Simulation summary

With PBEsol on HSE06 geometries, we obtain for the Ca–Si complex (Ca<sub>Ga</sub>–Si<sub>Ga</sub>) in wurtzite GaN (charge +1, spin 1/2, about C1 symmetry, nucleus: N with 4 Ga at 1.93 to 1.96 Å, 2.89 Å from the atom with the most spin) a ¹⁴N isotropic hyperfine coupling constant of 2.13 MHz, a ¹⁴N anisotropic hyperfine constant b (A∥ = a + 2b) of 3.32 MHz, a quadrupolar coupling constant C<sub>Q</sub> for nitrogen-14 of 0.32 MHz and a local spin population from Voronoi analysis of 0.063 electrons.
Calculations on the reaction SiH3(NiPr2) → SiH3* + NiPr2* (dissociative adsorption) on bare W(110) surface (1.13 nm² cell) with r2SCAN+rVV10 (remark: this method missed its lab check on barriers) yield an activation barrier relative to the adsorbed state of 0.54 eV, a transition state energy with respect to the isolated reactants of -3.14 eV and a reverse activation energy of 0.22 eV.
With r2SCAN meta-GGA, we obtain for B on C's site next to Sn on C's site in C (Fd-3m) (charge 0, C3v symmetry, atom: the defect's B, with 3 C and 1 Sn as neighbours) an on-site IFC along the stiffest principal axis (rest of the lattice fixed) of 43.6 eV/Å², an intermediate principal value of the onsite force-constant tensor Φ<sub>ii</sub> (all other atoms clamped) of 42.7 eV/Å² and a minimum principal value of the onsite force-constant tensor Φ<sub>ii</sub> (all other atoms clamped) of 42.0 eV/Å².
With harmonic transition-state theory on RPBE//rev-vdW-DF2, we obtain for the reaction Rh(acac)(cod)* → Rh(cyclo[CH2CH2CHCHCH2CHCHCH])(acac)* + H* on Rh(211) precovered with 5.6 CH3 per nm² (1.78 nm² cell, acac: acetylacetonate, cod: 1,5-cyclooctadiene) (remark: may be too fast, as any rise to the separated fragments isn't counted) a log10(s<sub>r</sub>) at 300 °C, with s<sub>r</sub> the reactive sticking coefficient without blocking by the layer of -52.8.
With PBEsol on r2SCAN geometries, we obtain for a recoiling S atom in MoS2 (2H polytype, bonded to 3 Mo, 150-atom cell at 0 K, at r2SCAN+rVV10's lattice, kicked along [0.7 0.3 -1 0.48], 31° from pointing at a bonded neighbour, on a line that passes 0.8 Å from the S atom 4.4 Å ahead, one trajectory after a recoil of 51.4 eV) (remark: not checked against measurements) a highest potential energy of any trajectory frame, referenced to the ideal crystal of 35.84 eV.
Calculations on an O atom (bonded to 2 In, 1 Ga and 1 Zn; 2.85 Å from the defect) at an O vacancy with one H 2.7 Å away (charge -1; as H on metal; the missing O was bonded to 1 In and 3 Zn; the metals nearest to the vacant site are Zn at 1.6 Å, Zn at 1.8 Å, In at 2.0 Å, Zn at 2.2 Å and Zn at 3.1 Å) in amorphous In-Ga-Zn-O (In:Ga:Zn = 5:1:6) with r2SCAN meta-GGA (remark: such values missed their lab check; a learned potential made the glass; it may ionize in a larger cell; metals trap two of the electrons, and in HSE06 such forms are almost never as stable as charge +1) yield an oxygen-17 quadrupolar coupling C_Q of 1.67 MHz and a quadrupole asymmetry parameter η of 0.86.
With transition-state theory on r2SCAN+rVV10 with PBEsol's prefactor, we obtain for Y_1 on Ru(10-10) (remark: this method missed its lab check on barriers; the program warned about an electronic state; the slab's magnetism may be an artefact) an adatom hop rate per path along the second-easiest diffusion direction at 25 °C of 5.5e-09 s⁻¹, an adatom hop rate per path along the second-easiest diffusion direction at 100 °C of 6.5e-05 s⁻¹, an adatom hop rate per path along the second-easiest diffusion direction at 250 °C of 2.9 s⁻¹ and an adatom hop rate per path along the second-easiest diffusion direction at 400 °C of 1100 s⁻¹.
Calculations on La_Ta in a-Ta<sub>4</sub>N (mean over sites) with PBEsol on r2SCAN geometries (remark: not checked against measurements; a learned potential made the glass) yield a substitution energy with bulk La and bulk Ta as reference states of 2.17 eV.
With RPBE on r2SCAN geometries, we obtain for Ir substituting for B in NbB<sub>2</sub> (P6/mmm) (remark: not checked against measurements) a defect formation energy of dissolved Ir, chemical potentials fixed by bulk Ir and bulk B of 2.15 eV.
With transition-state theory on r2SCAN+rVV10 with PBEsol's prefactor, we obtain for Rh/Pd(111) (single adatom, B step, triangular microfacet) (remark: this method missed its lab check on barriers; the adatom is metastable, as it's lower once it enters or rearranges the surface; the slab's magnetism may be an artefact; the prefactor is assumed, and may be tenfold off) an interlayer mass-transport rate per path, exchange mechanism, downward, at 25 °C of 7.9e+10 s⁻¹.
Calculations on Br trapped at a vacancy of Ti in Ti2N (P42/mnm) with RPBE on rescaled r2SCAN geometries (remark: not checked against measurements) yield a log₁₀(N<sub>vac</sub>/N<sub>host</sub>) for a trapped Br fraction of 0.5 at T = 100 °C of -45.8, a log₁₀(N<sub>vac</sub>/N<sub>host</sub>) for a trapped Br fraction of 0.5 at T = 400 °C of -25.5 and a log₁₀(N<sub>vac</sub>/N<sub>host</sub>) for a trapped Br fraction of 0.5 at T = 800 °C of -16.0.
Calculations on a rocksalt (RS) Al<sub>0.75</sub>Sc<sub>0.25</sub>N supercell with substitutional doping of 4.17 Si per 100 cations and 4.17 C per 100 anions (stress-free, one quasi-random Al34Sc12Si2C2N46 cell) with r2SCAN meta-GGA (remark: the same calculation in r2SCAN+rVV10 missed its lab check) yield an energy above the wurtzite phase of 252.0 meV per formula unit.
Calculations on the N–vacancy complex (N<sub>O</sub>–V<sub>O</sub>) in zircon-type ZrSiO<sub>4</sub> (charge 0, spin 1/2, about Cs symmetry, nucleus: Si with 2 O at 1.63 Å and 1 N at 1.64 Å, with the most spin) with r2SCAN on HSE06 geometries (remark: this charge is never the stable one) yield a local spin population from Voronoi analysis of 0.446 electrons.
With r2SCAN with semicore states, we obtain for an O atom (bonded to 2 In and 2 Zn at 1.91 to 2.19 Å) in amorphous InZnO_x (In/Zn = 1/2) (defect-free, quenched sample 3) (remark: such values missed their lab check; a learned potential made the glass) an oxygen-17 quadrupolar coupling C_Q of 2.51 MHz.
Calculations on the Ir interstitial in 4H-SiC (4H polytype, charge +3) with r2SCAN meta-GGA (remark: such values missed their lab check; the frozen core may make Si's shifts 10 to 20% too large) yield an initial-state chemical shift of the Si 2p binding energy with respect to the defect-free host, averaged over 3 atoms located 2.2 Å from the center of the defect of 2.27 eV, an initial-state chemical shift of the Si 2p binding energy with respect to the defect-free host, averaged over 3 atoms located 2.7 Å from the center of the defect of 1.45 eV and an initial-state chemical shift of the Si 2p binding energy with respect to the defect-free host, averaged over 3 atoms located 3.6 Å from the center of the defect of 1.12 eV.
With LAK ΔSCF on r2SCAN geometries, we obtain for an In atom (neighbours O at 2.03, 2.05, 2.11 and 2.12 Å; nearest metal Zn at 3.15 Å; 2.53 Å from the defect) at interstitial H (charge +1; as a hydroxyl; nearest metals In at 2.5 Å, In at 2.7 Å, In at 2.8 Å, Zn at 2.9 Å and Zn at 3.1 Å) in amorphous In-Ga-Zn-O (In:Ga:Zn = 2:1:3) (remark: not checked against measurements; a learned potential made the glass; without the cell's charged background, about 0.2 eV higher per unit of positive charge) an In 3d binding energy relative to the average for indium in the defect-free film of 0.58 eV.